- YRhO3 (Pnma): r²SCAN ρ 6.99 g cm⁻³, energy relative to competing phases -45 meV atom⁻¹, cohesive energy 6.06 eV/atom
- Ti₂TaCo (P4/mmm): r2SCAN+rVV10, from the Fermi surface ⟨ωp⟩ 4.22 eV
- Tl3PrS3 (P21/m): HSE (remark: 4f levels left out) calculated energy band gap 2.0 eV
- ScCoGa₅ (P4/mmm): r²SCAN middle principal plasma frequency normalised by the highest 1, fraction of incident solar radiation absorbed by a flat surface 43 %, luminous transmittance in daylight (200 nm film) 0.00 %, −ε′/ε″ (555 nm) 0.00, optical reflectivity at a wavelength of 555 nm 54 %, variation of reflectance R with polarisation at 555 nm 7 points
- rutile TiO2 (P42/mnm): a fit to the RPA's screening (on r2SCAN's bands) inverse screening length 1.44 Å⁻¹
- Cu₂GaBSe₄ (I-4): HSE calculated energy band gap 2.1 eV
- Cd₃Zr₂O₇ (Cmc2₁): r2SCAN+rVV10 net magnetization 0.0 Bohr magnetons per atom
- TlHoTe₄ (P4/nbm): r²SCAN lattice contribution to the thermal conductivity along a at 300 K (Boltzmann transport, r2SCAN functional) 0.77 W/(m K), phonon thermal conductivity along b at 300 K from r²SCAN Boltzmann transport calculations 0.77 W/(m K), r2SCAN BTE lattice thermal conductivity along c at 300 K 0.26 W/(m K), Λ at κ_cum/κL = 0.5 (r2SCAN phonon BTE, 300 K) 6.7 nm, mean κ_lat at 300 K with no phonon–isotope scattering (r2SCAN phonon BTE) 0.60 W/(m K), 4-phonon to total scattering rate ratio for heat-carrying modes (phonon BTE, r2SCAN, 300 K) 15.6 %
- Nb₃P₂ (P4/m): r2SCAN+rVV10 net magnetization 0.0 Bohr magnetons per atom
- TbSbO₄ (P-1): HSE (remark: 4f moments left out) net magnetization 0.0 Bohr magnetons per atom
- Gd3GaO6 (Cmc21): Boltzmann equation in r2SCAN coherence fraction κC/(κP + κC) at 300 K from r2SCAN BTE calculations 7.00 %, average frequency-normalised phonon broadening at 300 K at the r2SCAN level 2.0 %
- K₂Ni₁₂As₇ (P-6): r²SCAN ΔEf -0.3 eV/atom
- SbO(PO4) (C2/c): r2SCAN+rVV10 (remark: without LO-TO splitting) top zone-centre optical mode 1120 1/cm
- HfV₂O₆ (Pbcn), temperature: 300: Boltzmann equation in the hybrid HSE06 mean fractional phonon linewidth ⟨Γ/ω⟩ at T = 300 K from HSE06 2.2 %, wave-like tunneling fraction of κL at 300 K from the Boltzmann transport equation with HSE06 20.24 %
- MgGaF₅ (C222₁): an optimally tuned hybrid with spin-orbit coupling calculated energy band gap 11.8 eV
- rutile IrO₂, (210) face: r²SCAN work function 5.7 eV